Calculated properties

At the DFT-PBEsol level, CaSrBa2Se3S (C2/m, no. 12) (C2/m configuration, 42% heteroatomic pairs) shows an enthalpy of formation of -2.07 eV/atom.
According to DFT-r2SCAN, Cu5Ag2 (I4/mmm, no. 139) (initial space group: Immm) has an enthalpy of formation of 0.06 eV/atom.
According to AM05, Ni2AgCuSn4 (P-3m1) (remark: doubtful: it includes the strain energy of another functional's geometry) has an enthalpy of formation of -0.17 eV/atom.
According to MACE-MPA-0 (machine-learned potential), Co7Ta2 (C2/m, no. 12) has an enthalpy of formation of -0.16 eV/atom.
According to DFT (LDA), Pd3AgNb6 (Amm2, no. 38) (remark: doubtful: it includes the strain energy of another functional's geometry) has an enthalpy of formation of -0.15 eV/atom.
According to DFT-PBEsol, TaZrK2S6 (Fm-3m, no. 225) has an enthalpy of formation of -1.16 eV/atom.
According to MS2, InAu6Ca2 (Fm-3m, no. 225) (remark: doubtful: it includes the strain energy of another functional's geometry) has an enthalpy of formation of -0.40 eV/atom.
According to DFT-PBEsol, Ca2NiO4 (I4/mmm) (spins ferromagnetic) has an enthalpy of formation of -2.08 eV/atom.
At the DFT-r2SCAN level, Al6Cu3Rh (P3m1, no. 156) shows an enthalpy of formation of -0.45 eV/atom.
At the SevenNet-0 (machine-learned potential) level, Al3Co2Ce (P6/mmm, no. 191) shows an enthalpy of formation of -0.52 eV/atom.
According to DFT-PBEsol, ZrCu2S3 (Cc, no. 9) has an enthalpy of formation of -0.81 eV/atom.
At the DFT-r2SCAN level, Al6GaP4As3 (R3m, no. 160) shows an enthalpy of formation of -0.66 eV/atom.
At the DFT (LDA) level, Sr2SeI2 (R-3m, no. 166) shows an enthalpy of formation of -2.23 eV/atom.
According to rMS-RPBEl, AlBiAg2Se4 (C2/m, no. 12) (remark: doubtful: it includes the strain energy of another functional's geometry) has an enthalpy of formation of -0.27 eV/atom.
According to DFT (LDA), TaNbW2 (Pmmm) (remark: doubtful: it includes the strain energy of another functional's geometry) has an enthalpy of formation of -0.04 eV/atom.
According to LAK, PdSrAs (P-6m2, no. 187) has an enthalpy of formation of -1.00 eV/atom.